Simulation summary

| Formula | Symmetry | Theory | Bulk modulus [GPa] |
|---|---|---|---|
| LaTiAlGe2 | I-4m2 | GGA-PBEsol | 93 |
| TaWNb | Amm2 | GGA-PBEsol | 232 |
| In5GaN5As | P3m1 | GGA-PBEsol | 113 |
| CsAlSbH | R3m | PET-MAD-S 1.6 (machine-learned potential) | 27 |
| CaRh2GaSi | I4mm | PET-OMat-S (machine-learned potential) | 99 |
| YAgS2 | C2 | GGA-PBEsol | 76 |
| KLiIn2Se4 | I-4 | GGA-PBEsol | 21 |
| VCu2Zn | P4/mmm | GGA-PBEsol | 160 |
| Pt2AgCu | P4mm | PET-OMAD-S (machine-learned potential) | 187 |
| BaPbSe2 | P63/mmc | SG4 | 45 |
| SrCd2O3 | Immm | MACE-MPA-0 (machine-learned potential) | 88 |
| InGdPtGe2 | I-4m2 | SevenNet-l3i5 (machine-learned potential) | 88 |
| Sr2Se3S3 | P1 | PET-MAD-S 1.6 (machine-learned potential) | 33 |
| NaAg2BiBr3Cl3 | P1 | PET-OMat-S (machine-learned potential) | 17 |
| ZnSiN2 | R3m | GGA-PBEsol | 185 |
| MoRh2Zn | P4/mmm | GGA-PBEsol | 238 |
| CaFeS2O8 | C2/m | MACE-MPA-0 (machine-learned potential) | 55 |
| Sr2ZnO3 | Imm2 | GGA-PBEsol | 93 |
| Y2LuAuZn2 | P-3m1 | GGA-PBEsol | 80 |
| MoCdInF6 | P312 | GGA-PBEsol | 30 |
| NbRh7 | Fm-3m | GGA-PBEsol | 287 |
| Ni9Fe2Sn | Immm | PET-OMat-S (machine-learned potential) | 175 |
| CdSc2ZrO | P4/mmm | GGA-PBEsol | 120 |
| TaNbC | Cm | HSE06 | 278 |